Simulation summary

r²SCAN+SOC run on GaPt₆Nb (P4/mmm, no. 123) finished: density of states within about 0.4 eV of the Fermi level = 0.398 states/eV per atom
r2SCAN meta-GGA run on Mg5NiO6 (C2/m), neutral O vacancy (site 1 of 2), 36-atom cell finished: net spin moment of the cell = 6 μB, largest spin moment on one atom = 1.643 μB
DFT-LDA run on Hg₂Mg₃Se₅ (I4̄m2, no. 119), Sb_Se defect (next to 4 Hg), 1 in every 25 substituted finished: substitution energy = 1.34 eV
HISS run on ZnSnO₂ (P1̄, no. 2), (001) surface plane, 22.2 Å slab finished: electron affinity = 3.25 eV
DFT (PBEsol) run on Au₃Hf₂ (P4/nmm, no. 129), (110) surface plane, 9.9 Å slab finished: work function = 4.49 eV
r2SCAN meta-GGA run on In₆P₂AsSb₃ (Pmm2, no. 25), Inᵢ× defect, vs. pure elements, 24 atoms/cell (remark: doubtful) finished: defect formation energy = 2.10 eV
DFT (PBEsol) run on Sc2CoSi2 (P4/mbm), (100) surface, 6.1 Å film finished: work function = 3.47 eV
DFT-LDA run on SnIrY (Pnma, no. 62) (remark: doubtful: it includes the strain energy of another functional's geometry) finished: energy of formation = -0.82 eV per atom
r²SCAN+D3(BJ) run on Zr₂Hf₂S₃Se₅ (P1, no. 1), v_Zr× defect (next to 4 S and 2 Se), cell size N_atoms = 24 (remark: doubtful: a reported test of magnetic order or of stability may not show what is said of it) finished: mean outward shift of the defect site's first shell of neighbours = 0.236 Å, largest shift of a host atom = 1.148 Å
r²SCAN+D3(BJ)-ATM run on Zn₂Sc₂O₅ (P3̄m1, no. 164) finished: mean electron mass = 0.48 electron masses
r2SCAN meta-GGA run on W₃Hf₃C₄Si₂ (P3m1, no. 156) finished: density of states within about 0.4 eV of the Fermi level = 0.400 states/eV per atom
PET-MAD-S 1.6 (machine-learned potential) run on RhSrGeSi₂ (I4mm, no. 107), Cu_Si defect, 1 in every 10 substituted finished: substitution energy = 0.85 eV
optB86b-vdW run on WAg₂Se₄ (I4̄2m, no. 121), 2D sheet, 2L finished: calculated smallest direct gap = 1.344 eV
r2SCAN meta-GGA run on SnPbS₂, (101̄0)-oriented film, thickness ≈ 8 Å, indexed as {211} in the underlying cubic cell, Zn substituted for the outermost Pb finished: ionization potential = 4.80 eV
r2SCAN meta-GGA run on Pt₃TiSi₆ (P3m1, no. 156), (112̄0) surface plane, 3.8 Å slab finished: surface energy = 1.33 J/m²
r2SCAN meta-GGA run on Zr3TiTe8, As substituting for Te (next to 1 Ti and 2 Zr) in a sheet, 1 in 24 finished: calculated gap between filled and empty levels = 0.000 eV
DD-PBE0 run on BiZn₂ScO₆ (R3, no. 146) finished: calculated gap between filled and empty levels = 3.160 eV
HSE06 hybrid DFT run on delafossite CuScO₂ (R3̄m, no. 166), Au_Cu defect, 25% Au substitution finished: lattice constant a = 3.228 Å, lattice constant c = 17.36 Å, mean distance from the doped site to its 2 nearest neighbours = 1.971 Å, change in volume per atom = 2.136 %
sX-LDA run on AuSn, (110)-oriented film, film thickness ~15 Å finished: density of states within about 0.2 eV of the Fermi level = 0.404 states/eV per atom
DFT (PBEsol) run on AgLaSeSO₈ (P3m1, no. 156) (remark: doubtful: two programs disagree under PBEsol) finished: hole mass (harmonic mean over directions) = 4.137 m_e
DFT-LDA run on Hf3Zr3C2N4 (P3m1), O substituting for C (next to 6 Zr), 1 in 6 finished: density of states within about 0.4 eV of the Fermi level = 0.272 states/eV per atom
SevenNet-0 (machine-learned potential) run on Zn₂Ni₉Ti (P4/mmm, no. 123), v_Zn× defect, vs. pure elements, 48 atoms/cell finished: defect formation energy = 2.15 eV
DFT (PBEsol) run on ZnMg₅Hg₂Cd₂Se₁₀ (Pm, no. 6) finished: volume = 26.7 Å³ per atom
r²SCAN+D3(BJ) run on TaZrSeTe₃ (P3m1, no. 156), v_Te× defect (site 1 of 3), cell size N_atoms = 24 finished: mean outward shift of the defect site's first shell of neighbours = 0.481 Å, largest shift of a host atom = 0.551 Å